TiNbCN (I41md, #109)
functional: r2SCAN meta-GGA
density of electronic states g(E) within roughly 0.2 eV on either side of the Fermi level: 0.331 states/eV per atom

Sc4CS3 (I4/mmm, #139)
functional: HSE06 hybrid DFT
density of electronic states g(E) within roughly 0.2 eV on either side of the Fermi level: 0.301 states/eV per atom

WTaAs3 (C2/m, #12), (100) slab, 5.5 Å film
functional: HSE12s
density of electronic states g(E) within roughly 0.2 eV on either side of the Fermi level: 0.573 states/eV per atom

YbHg3 (P63/mmc, #194), (0001) slab, 9.9 Å film
functional: mBEEF
density of electronic states g(E) within roughly 0.2 eV on either side of the Fermi level: 0.545 states/eV per atom

Ti5RhPd4 (P4/mmm), (101) surface, 8.4 Å film
functional: r2SCAN meta-GGA
density of electronic states g(E) within roughly 0.2 eV on either side of the Fermi level: 1.099 states/eV per atom

NiSi2 (Fm-3m, #225), (311) slab, 19.5 Å film
functional: r2SCAN+rVV10
density of electronic states g(E) within roughly 0.2 eV on either side of the Fermi level: 0.229 states/eV per atom

Ti2Rh3Cu (P-3m1, #164), (10-10) slab, 3.7 Å film
functional: SOGGA
density of electronic states g(E) within roughly 0.2 eV on either side of the Fermi level: 0.971 states/eV per atom

Zr2TiGa2 (P4/mbm, #127), (101) slab, 9.9 Å film
functional: DFT (PBEsol)
density of electronic states g(E) within roughly 0.2 eV on either side of the Fermi level: 1.069 states/eV per atom
spin polarization near the Fermi level: -2.41 %
highest spin magnetic moment among all atomic sites: 0.621 Bohr magnetons

BaCaZnIn (F-43m, #216), (110) slab, 13.9 Å film
functional: HSE06 hybrid DFT
remark: doubtful
density of electronic states g(E) within roughly 0.2 eV on either side of the Fermi level: 0.711 states/eV per atom

In2AuCoSb2, (11-20) film, about 9 Å thick (on the ordered crystal's own axes), with Ga for the outermost In
functional: r2SCAN meta-GGA
density of electronic states g(E) within roughly 0.2 eV on either side of the Fermi level: 0.488 states/eV per atom

LaPt2ZnSi (P4/nmm, #129), (100) slab, 6.3 Å film
functional: r2SCAN+SOC
density of electronic states g(E) within roughly 0.2 eV on either side of the Fermi level: 0.474 states/eV per atom

Ti3TaNb (C2/m)
functional: BEEF-vdW
density of electronic states g(E) within roughly 0.2 eV on either side of the Fermi level: 1.424 states/eV per atom

Ta2VSi2 (P4/mbm, #127)
functional: WC
density of electronic states g(E) within roughly 0.2 eV on either side of the Fermi level: 0.725 states/eV per atom

Hf6In2N (P-3m1, #164), (10-10) slab, 10.8 Å film
functional: HISS
density of electronic states g(E) within roughly 0.2 eV on either side of the Fermi level: 0.624 states/eV per atom

MnNiCu2 (I4/mmm), (100) surface, 3.5 Å film
functional: HSE12s
density of electronic states g(E) within roughly 0.2 eV on either side of the Fermi level: 0.270 states/eV per atom
spin polarization near the Fermi level: -8.28 %
highest spin magnetic moment among all atomic sites: 4.413 Bohr magnetons

VW2CN2 (P-6m2, #187), (11-20) slab, 8.5 Å film
functional: v2-sregTM
density of electronic states g(E) within roughly 0.2 eV on either side of the Fermi level: 0.435 states/eV per atom

YZrPSe (R3m), (11-20) surface, 5.7 Å film
functional: r2SCAN meta-GGA
density of electronic states g(E) within roughly 0.2 eV on either side of the Fermi level: 0.543 states/eV per atom

HfTaC2 (P4/nmm, #129), (101) slab, 9.0 Å film
functional: r2SCAN+SOC
density of electronic states g(E) within roughly 0.2 eV on either side of the Fermi level: 0.207 states/eV per atom

RuFeSi (Cmcm, #63), (100) slab, 5.7 Å film
functional: rVV10+SOC
density of electronic states g(E) within roughly 0.2 eV on either side of the Fermi level: 0.936 states/eV per atom
highest spin magnetic moment among all atomic sites: 2.477 Bohr magnetons
maximum absolute site-resolved orbital moment m_orb: 0.068 Bohr magnetons

YSc2PtGa3Ge2 (Amm2, #38)
functional: r2SCAN meta-GGA
density of electronic states g(E) within roughly 0.2 eV on either side of the Fermi level: 0.432 states/eV per atom

CrTaC2 (P4/mmm, #123), (110) slab, 8.6 Å film
functional: HISS
density of electronic states g(E) within roughly 0.2 eV on either side of the Fermi level: 0.155 states/eV per atom
spin polarization near the Fermi level: 40.20 %
highest spin magnetic moment among all atomic sites: 2.542 Bohr magnetons

Lu2Pt (Pnma, #62), (010) slab, 9.2 Å film
functional: r2SCAN meta-GGA
density of electronic states g(E) within roughly 0.2 eV on either side of the Fermi level: 0.833 states/eV per atom

Sc5NiAg4, (110) film, about 9 Å thick (on the ordered crystal's own axes), with Cu for the outermost Ag
functional: BEEF-vdW
density of electronic states g(E) within roughly 0.2 eV on either side of the Fermi level: 1.013 states/eV per atom

Ti2Pt3Zn2 (R-3m, #166)
functional: HSE06 hybrid DFT
density of electronic states g(E) within roughly 0.2 eV on either side of the Fermi level: 0.378 states/eV per atom

D019 Ni3Sn, (10-10) slab, 9.1 Å film
functional: WC
density of electronic states g(E) within roughly 0.2 eV on either side of the Fermi level: 1.066 states/eV per atom

RuBiO4 (P21/c, #14), (001) slab, 3.7 Å film
functional: r2SCAN meta-GGA
remark: doubtful
density of electronic states g(E) within roughly 0.2 eV on either side of the Fermi level: 0.383 states/eV per atom

Ru3Ir (Imm2), (100) surface, 6.8 Å film
functional: DFT-LDA
density of electronic states g(E) within roughly 0.2 eV on either side of the Fermi level: 1.326 states/eV per atom

MgSc4PdCu2 (R-3m, #166)
functional: DFT-LDA
density of electronic states g(E) within roughly 0.2 eV on either side of the Fermi level: 0.816 states/eV per atom

Pt2Pd4In (C2/m, #12)
functional: mBEEF
density of electronic states g(E) within roughly 0.2 eV on either side of the Fermi level: 0.903 states/eV per atom

RuAl8 (I4/mmm, #139), (110) slab, 11.9 Å film
functional: r2SCAN meta-GGA
density of electronic states g(E) within roughly 0.2 eV on either side of the Fermi level: 0.461 states/eV per atom

SrPd2ZnAl (I-4m2, #119), (100) slab, 8.3 Å film
functional: HSE06 hybrid DFT
density of electronic states g(E) within roughly 0.2 eV on either side of the Fermi level: 0.411 states/eV per atom

ScFeAl2 (P4/mmm, #123)
functional: HSE06 hybrid DFT
density of electronic states g(E) within roughly 0.2 eV on either side of the Fermi level: 0.294 states/eV per atom
spin polarization near the Fermi level: 24.51 %
highest spin magnetic moment among all atomic sites: 2.669 Bohr magnetons